DFT results

formula & space group & case & theory & remark & result \\
\hline
Ni2Si (dinickel silicide) & Pnma & F interstitial (F(i)), energetically preferred site, F with 1 Si and 3 Ni neighbors, HF as the F source, H2 released & PBEsol on rescaled r2SCAN geometries & not checked against measurements & solution energy (without zero-point energy) 4.10 eV; solution energy (with zero-point energy from r2SCAN) 4.04 eV \\
reaction Pt(PF3)4* → Pt(PF3)3* + PF3* on Si-terminated PtSi(011) (axes b < a < c) & - & - & harmonic transition-state theory on RPBE//rev-vdW-DF2 & DFT didn't follow the whole path; the reactant is unbound in this method, so this means little & log10 of the forward rate constant in s⁻¹ (200 °C) 0.3; log10 of the forward rate constant in s⁻¹ (300 °C) 2.4; log10 of the forward rate constant in s⁻¹ (400 °C) 3.9 \\
gaseous SiH3(NHtBu) & - & name: (tert-butylamino)silane & ωB97M-V without VV10//ωB97X-D3(BJ) & not checked against measurements & mean static electronic polarizability 12.9 Å³ \\
substrate-free Hf0.5Zr0.5O2 film with a thickness of 6 cation layers, cut parallel to the (010) plane of the polar Pca21 crystal & - & polarization along c, alternating Hf and Zr planes, 2 O replaced by NH per 27 Å² cell on each surface & r2SCAN+rVV10 & not checked against measurements & spacing between cation layers 1 and 2 (counted from the surface, mean of both faces) 2.184 Å; spacing between cation layers 2 and 3 (counted from the surface, mean of both faces) 2.693 Å; spacing between cation layers 3 and 4 (counted from the surface, mean of both faces) 2.326 Å \\
a single Cu adatom at an A step (with a square microfacet), with Al in every second site of its edge, of Cu(111) & - & - & RPBE & the same calculation in r2SCAN+rVV10 missed its lab check on metal adatoms; the added element's arrangement is assumed & adsorption energy at the step's foot, from the free atom (negative if bound) -2.916 eV \\
monoclinic HfO2 & P21/c & C on O's site next to a vacancy of O, charge +1, spin 1/2, on the O site with 4 Hf at a mean 2.20 Å and the O site with 3 Hf at a mean 2.08 Å, about C1 symmetry, nucleus: O with 3 Hf at 2.01 to 2.17 Å, 3.03 Å from the atom with the most spin & DFT-HSE06 & this charge is never the stable one & isotropic ¹⁷O hyperfine coupling a -4.36 MHz; axial ¹⁷O hyperfine coupling b (A∥ = a + 2b) -3.60 MHz; quadrupole coupling eQVzz/h of ¹⁷O 0.94 MHz; field-gradient asymmetry η 0.19; net spin on the atom (in its Voronoi cell) 0.020 electrons; net s spin on the atom (in its PAW sphere) 0.001 electrons \\
non-crystalline InGaZnO4 & - & Zn atom (neighbours O at 1.89, 1.94 and 2.08 Å; H at 1.66 Å; nearest metal Zn at 2.98 Å; 1.66 Å from the defect) at an O vacancy holding one H (charge -1; as H on metal; the missing O was bonded to 1 In and 3 Zn; nearest metals Zn at 1.7 Å, Zn at 1.9 Å, Zn at 2.6 Å, In at 3.1 Å and Ga at 3.3 Å) & LAK on r2SCAN geometries & such values missed their lab check; a learned potential made the glass; metals trap two of the electrons, and in HSE06 such forms are almost never as stable as charge +1 & quadrupole coupling C_Q of ⁶⁷Zn 23.1 MHz; field-gradient asymmetry η 0.51 \\
amorphous In-Ga-Zn-O (In:Ga:Zn = 1:4:1) & - & O atom (bonded to 2 In and 1 Ga at 1.87 to 2.08 Å), pristine, quenched model 2 & DFT-r2SCAN & such values missed their lab check; a learned potential made the glass & quadrupole coupling C_Q of ¹⁷O 4.46 MHz; field-gradient asymmetry η 0.70 \\
a vacancy of N at the 180° domain wall on (10-10) in wurtzite GaN & - & the zigzag inversion boundary IDB*, charge +3, one defect per 99 Å² of wall & PBEsol on r2SCAN+rVV10 geometries & not checked against measurements; one structure has almost no gap; uncorrected for its images' field, which can attract the wall & binding energy to the wall (positive if they attract) 0.446 eV; size of its energy difference between the two domains 0.000 eV \\
bilayer of MoSSe (S-Mo-Se from the bottom) in AbA CbC stacking & - & stacking sequence read from the bottom up, capital letters denote anions & HSE06 on r2SCAN+rVV10 geometries & not checked against measurements & computed band gap 1.25 eV \\
gas-phase reaction Al(C2H5)2(EtCp) → AlH(C2H5)(EtCp) + C2H4 & - & - & transition-state theory on CCSD(T)//PBE0-D3(BJ) with Lindemann falloff & the same calculation in ωB97M-V missed its lab check on main-group rates & log10 of the rate constant in s⁻¹ (300 °C, in 100 Pa of N2) -2.1 \\
alpha-quartz SiO2 & P3221 & vacancy of O next to a vacancy of O, charge +1, spin 1/2, about C1 symmetry, nucleus: Si with 4 O at 1.61 to 1.62 Å, 3.07 Å from the atom with the most spin & DFT-HSE06 & this charge is never the stable one & net spin on the atom (in its Voronoi cell) 0.007 electrons; net s spin on the atom (in its PAW sphere) 0.003 electrons; net p spin on the atom (in its PAW sphere) 0.004 electrons; net d spin on the atom (in its PAW sphere) 0.001 electrons \\
RhO(chd) adsorbed on Rh(111) & - & chd: 1,3-cyclohexadiene & rev-vdW-DF2 & - & shortest bond from adsorbate Rh to surface Rh 2.59 Å; shortest bond from adsorbate O to surface Rh 2.01 Å; longest Rh-C bond length within the adsorbate 2.27 Å; longest C-C bond length within the adsorbate 1.54 Å; Rh-O bond length within the adsorbate 2.02 Å \\
Ti(NH2)I4* → TiI4* + NH2* on N/Ti-terminated TiN(100) & - & - & rev-vdW-DF2 & this method missed its lab check; the top lies below the separated reactants or products & activation barrier from the adsorbed reactant 1.11 eV \\
RhSi & Pnma & jump of one host Rh atom into a neighboring Rh vacancy, 3.01 Å jump with fractional vector 0, -0.5, 0.4 & r2SCAN + a wind-force scattering model & this method missed its lab check; may be far off, as the crystal has few carriers; its sign is often wrong in transition metals & electron-wind coefficient K, the wind's effective charge times the resistivity (negative if pushed along the electron flow) (current along the jump) 43 μΩ cm; electron-wind coefficient K, the wind's effective charge times the resistivity (negative if pushed along the electron flow) (current along b) -205 μΩ cm; electron-wind coefficient K, the wind's effective charge times the resistivity (negative if pushed along the electron flow) (current along c) 131 μΩ cm \\
Si replacing Al at the 180° (10-10) DW in wurtzite-phase AlN & - & IDB* (zigzag), biaxial (0001) strain of -2%, defect charge state +1, areal density on the wall 1/(92 Å²), wall motion with no bowing or kinks allowed & r2SCAN on r2SCAN+rVV10 geometries & not checked against measurements & barrier for the same area of wall without the defect 3.798 eV \\